Calculated properties

At the r2SCAN+rVV10 level, the etch step ClF3(g) → ClF (on 1 O) + 2 F (each on 1 W) (ClF3 breaking its Cl-F bond) on bare monoclinic WO3(001) (1.08 nm² cell) (remark: the saddle covers only part of the step; the saddle may be that of another motion) shows a r(F-Cl) at the TS, bond broken of 3.90 angstrom and an ω_imag at the TS, lower bound on its absolute value of 178 cm⁻¹.